DFT results

crystal & symmetry & system & method & result & expt. \\
\hline
Ga2HgSSe3 & No. 1 & - & DFT (r2SCAN) & electron effective mass 0.16 electron masses & - \\
C4H5N3O5 & No. 2 & +1.5% biaxial strain in the (001) plane & r2SCAN+D3(BJ) & energy relative to the unstrained cell 0.480 meV/atom; mean in-plane stress, positive in tension 0.548 GPa & - \\
Ag7Cu & No. 47 & - & EAM (force field) & bulk modulus 110 GPa & - \\
Nb4TiC5 & R-3m & - & DFT (r2SCAN) & volume 11.0 Å³ per atom & - \\
BeOsSi & No. 107 & - & mBJ & electron effective mass 0.55 electron masses & - \\
infinite-layer nickelate GdNiO2 & - & at 12 GPa & DFT (LDA) & magnetic moment 1.73 μB per atom & - \\
zinc-blende ZnSe & F-43m & +1.2% shear strain between [110] and [001] & hybrid DFT (HSE06) & calculated band gap 2.31 eV & unstrained ZnSe (zincblende, F-43m): band gap = 2.7 eV (298 K) \\
AlC2GeMo4 & No. 187 & +2.4% biaxial strain in the (10-10) plane & r2SCAN+rVV10 & volume 13.6 Å³ per atom & - \\